r2SCAN gives YMgInGa [Pmmm] a bulk modulus of 62 GPa. r2SCAN predicts that rhombohedral CsTlB₂H₈ [R3̄m, No. 166] has a bulk modulus of 15 GPa.